Computed values

* SiO2(101) (α-cristobalite, single SiOH: 4.9 nm⁻²), C atom (in a molecule with no bond to the surface; bonded to 3 C) of intact adsorbed benzaldehyde, adsorbed at a surface density of 0.61 × 10¹⁴ per cm²: PBEsol ΔSCF on r2SCAN+rVV10 geometries (remark: not checked against measurements) core-level C 1s binding-energy shift (relative to C bonded to 3 C in gaseous benzaldehyde) 0.00 eV